Calculated properties

According to DFT-r2SCAN, RbY3F10 (space group Fm-3m) (at 600 K) has a frequency below which phonons contribute 50% of κ_L of 55 cm^-1 and a frequency below which phonons contribute 90% of κ_L of 190 cm^-1. According to DFT-r2SCAN, O12TeTl6 (space group #148) (temp. 300 K) has a frequency below which phonons contribute 50% of κ_L of 36 cm^-1 and a frequency below which phonons contribute 90% of κ_L of 136 cm^-1. According to r²SCAN+rVV10, FIrS (space group #160) (temp. 300 K) has a frequency below which phonons contribute 50% of κ_L of 58 cm^-1 and a frequency below which phonons contribute 90% of κ_L of 125 cm^-1. According to r²SCAN+rVV10, In3AsS3 (space group Cm) (at 300 K) has a frequency below which phonons contribute 50% of κ_L of 33 cm^-1 and a frequency below which phonons contribute 90% of κ_L of 83 cm^-1. According to DFT-r2SCAN, AlCr3S8V (space group #160) (temp. 300 K) has a frequency below which phonons contribute 50% of κ_L of 55 cm^-1 and a frequency below which phonons contribute 90% of κ_L of 108 cm^-1. According to r²SCAN+U, BaDyFe4O7 (space group P1) (at 300 K) has a frequency below which phonons contribute 50% of κ_L of 44 cm^-1 and a frequency below which phonons contribute 90% of κ_L of 195 cm^-1. According to DFT-r2SCAN, Ge3O4 (space group P42/mbc) (at 600 K) has a frequency below which phonons contribute 50% of κ_L of 52 cm^-1 and a frequency below which phonons contribute 90% of κ_L of 212 cm^-1. According to DFT-r2SCAN, AlB2 (space group P6/mmm) (at 600 K) has a frequency below which phonons contribute 50% of κ_L of 388 cm^-1 and a frequency below which phonons contribute 90% of κ_L of 757 cm^-1. At the r²SCAN+U level, Cr8Fe3MgO16 (space group #115) (temp. 600 K) shows a frequency below which phonons contribute 50% of κ_L of 65 cm^-1 and a frequency below which phonons contribute 90% of κ_L of 212 cm^-1. According to DFT-r2SCAN, AlS6Sc2Y (space group #146) (temp. 600 K) has a frequency below which phonons contribute 50% of κ_L of 53 cm^-1 and a frequency below which phonons contribute 90% of κ_L of 154 cm^-1. At the DFT-r2SCAN level, BaP10Si7 (space group #1) (temp. 600 K) shows a frequency below which phonons contribute 50% of κ_L of 45 cm^-1 and a frequency below which phonons contribute 90% of κ_L of 203 cm^-1. At the r²SCAN+rVV10 level, Hg2GeSiAs4 (space group I-4) (at 300 K) shows a frequency below which phonons contribute 50% of κ_L of 35 cm^-1 and a frequency below which phonons contribute 90% of κ_L of 105 cm^-1. At the r²SCAN+rVV10 level, ordered Mg0.5Cd0.5Se (space group #7) (temp. 300 K) shows a frequency below which phonons contribute 50% of κ_L of 30 cm^-1 and a frequency below which phonons contribute 90% of κ_L of 84 cm^-1. According to DFT-r2SCAN, S4V3 (space group #176) (temp. 300 K) has a frequency below which phonons contribute 50% of κ_L of 72 cm^-1 and a frequency below which phonons contribute 90% of κ_L of 124 cm^-1. At the DFT-r2SCAN level, rhombohedral Al8Mn5 (temp. 300 K) shows a frequency below which phonons contribute 50% of κ_L of 62 cm^-1 and a frequency below which phonons contribute 90% of κ_L of 148 cm^-1. According to r²SCAN+U, MnCrF5 (space group C2/c) (at 300 K) has a frequency below which phonons contribute 50% of κ_L of 100 cm^-1 and a frequency below which phonons contribute 90% of κ_L of 421 cm^-1. According to DFT-r2SCAN, CsIO3 (space group #31) (temp. 300 K) has a frequency below which phonons contribute 50% of κ_L of 37 cm^-1 and a frequency below which phonons contribute 90% of κ_L of 85 cm^-1. According to DFT-r2SCAN, LaNOSr (space group #51) (temp. 300 K) has a frequency below which phonons contribute 50% of κ_L of 51 cm^-1 and a frequency below which phonons contribute 90% of κ_L of 141 cm^-1. According to r²SCAN+rVV10, ordered Mg0.5Zn0.5Te (space group #115) (temp. 300 K) has a frequency below which phonons contribute 50% of κ_L of 31 cm^-1 and a frequency below which phonons contribute 90% of κ_L of 72 cm^-1. At the DFT-r2SCAN level, zircon-type AsO4Tb (temp. 300 K) shows a frequency below which phonons contribute 50% of κ_L of 65 cm^-1 and a frequency below which phonons contribute 90% of κ_L of 161 cm^-1. At the DFT-r2SCAN level, F6PdSr2 (space group #64) (temp. 300 K) shows a frequency below which phonons contribute 50% of κ_L of 44 cm^-1 and a frequency below which phonons contribute 90% of κ_L of 143 cm^-1. According to r²SCAN+rVV10, Sr5Sn2P6 (space group Pbam) (at 300 K) has a frequency below which phonons contribute 50% of κ_L of 48 cm^-1 and a frequency below which phonons contribute 90% of κ_L of 112 cm^-1. According to r²SCAN+U, Y2MnPdO6 (space group P21/c) (at 600 K) has a frequency below which phonons contribute 50% of κ_L of 64 cm^-1 and a frequency below which phonons contribute 90% of κ_L of 218 cm^-1. At the DFT-r2SCAN level, O6Si2Sn (space group #15) (temp. 300 K) shows a frequency below which phonons contribute 50% of κ_L of 70 cm^-1 and a frequency below which phonons contribute 90% of κ_L of 229 cm^-1.